Calculated properties

* ZnIn2Te4(100)/FeAs2(101) interface: r2SCAN+rVV10 with HSE06 band edges valence band discontinuity ΔE_v (positive if higher in ZnIn2Te4) -0.10 eV, conduction band discontinuity ΔE_c (positive if higher in ZnIn2Te4) 0.02 eV
* In0.9375Al0.0625As/InP heterojunction on a (110) InP substrate: HSE06 + SOC conduction band discontinuity ΔE_c (positive if higher in InP) 0.302 eV, valence band discontinuity ΔE_v (positive if higher in In0.9375Al0.0625As) 0.587 eV, computed band gap of In0.9375Al0.0625As 0.496 eV, computed band gap of InP 1.384 eV
* ZnSe2(100)/NiF2(110) interface: r2SCAN+rVV10 with HSE06 band edges valence band discontinuity ΔE_v (positive if higher in ZnSe2) 2.83 eV, conduction band discontinuity ΔE_c (positive if higher in ZnSe2) -1.51 eV
* Ni(111) on SnO2(100) (rutile structure): r2SCAN+rVV10 (remark: this method failed a lab check: a work of adhesion's change between two substrates) ideal work of separation (W_sep) 1.86 J/m2, min(W_sep, 2γ_metal) 1.86 J/m2, contact angle 104 deg
* Imma MgB7(001) on Pbcm CaNb2O4(010): r2SCAN+rVV10 with HSE06 band edges valence band discontinuity ΔE_v (positive if higher in MgB7) -0.79 eV, conduction band discontinuity ΔE_c (positive if higher in MgB7) -0.73 eV
* PbTe(111)/hexagonal MoTe2(0001) interface: r2SCAN+rVV10 separation work 0.29 J/m2, minimum distance across the interface d_min 3.42 angstrom, interface dipole potential step ΔV -0.03 eV
* VCoSi on ZnO(10-10): r2SCAN with HSE06 band edges (remark: this method failed its lab check) electron injection barrier -0.17 eV, hole injection barrier 2.67 eV
* I41/amd Sn(110) on Fm-3m HfN(100): r2SCAN+rVV10 separation work 1.60 J/m2, minimum distance across the interface d_min 2.72 angstrom, work function difference (Sn minus HfN) 2.34 eV
* Au(001) in contact with rhombohedral oxyfluoride-structured YOF(0001): r2SCAN+rVV10 with HSE06 band edges electron injection barrier 3.99 eV
* ZrNi3(0001)/NdTe(100) interface: r2SCAN+rVV10 separation work 2.16 J/m2, minimum distance across the interface d_min 2.60 angstrom, work function difference (ZrNi3 minus NdTe) 1.63 eV
* Os(0001) in contact with ZrO2(001) (tetragonal zirconia type): r2SCAN+rVV10 metal–substrate distance 1.83 angstrom
* ZnTe(110)/Pb3O4(100) interface: r2SCAN+rVV10 with HSE06 band edges valence band discontinuity ΔE_v (positive if higher in ZnTe) 1.52 eV, conduction band discontinuity ΔE_c (positive if higher in ZnTe) 1.81 eV
* InGaP2(112) [zincblende (110)]/WS2(0001) interface: r2SCAN+rVV10 with HSE06 band edges valence band discontinuity ΔE_v (positive if higher in InGaP2) -0.02 eV, conduction band discontinuity ΔE_c (positive if higher in InGaP2) 0.26 eV
* AlGaN2(10-10)–RhO2 interface: DFT-r2SCAN γ_int -0.97 J/m2
* 4H-SiC(0001)–BaGe interface: DFT-r2SCAN γ_int 1.92 J/m2
* (0001)-oriented Er3Si5 contact on (111)-oriented silicon, with gallium substituted for silicon at the interface, impurity sheet density 1.3×10¹⁴ cm⁻²: DFT-r2SCAN (remark: a nearly equal site gives another shift; an idealized interface; this method failed its lab check) electron barrier height 0.31 eV, p-type Schottky barrier height 0.47 eV
* HgIn(01-12)/hexagonal NbN(10-10) interface: r2SCAN+rVV10 separation work 1.21 J/m2, minimum distance across the interface d_min 2.34 angstrom, work function difference (HgIn minus NbN) -1.53 eV
* Gd on BP(001): DFT-r2SCAN γ_int -0.92 J/m2
* film of crystalline NbPt on Al2O3, with 2 O/nm² at the interface: DFT-r2SCAN (remark: a learned potential made the glass; this method failed its lab check) gate electrode EWF 4.602 eV
* ScPt3 on InAlAs2(001): DFT-r2SCAN γ_int 0.72 J/m2
* TiRh3 on Ge(001): DFT-r2SCAN γ_int 0.14 J/m2
* P-4m2 InGaSb2(100) [zincblende (110)] on Pmc21 ScAlN2(100) [wurtzite (11-20)]: r2SCAN+rVV10 with HSE06 band edges valence band discontinuity ΔE_v (positive if higher in InGaSb2) 1.87 eV, conduction band discontinuity ΔE_c (positive if higher in InGaSb2) -2.22 eV
* (001)-oriented IrSi contact on (111)-oriented silicon, with carbon substituted for silicon at the interface, impurity sheet density 0.65×10¹⁴ cm⁻²: DFT-r2SCAN (remark: another sort of site lies lower; the contact is strongly strained; an idealized interface; this method failed its lab check) dopant segregation energy (interface minus Si bulk) -0.59 eV, segregation energy E_seg from the IrSi interior -3.24 eV
* vertical WSi2N4/HfSe2 heterostructure of monolayers: HSE06 with r2SCAN's spin-orbit shift computed band gap of HfSe2 1.132 eV, computed band gap of WSi2N4 2.730 eV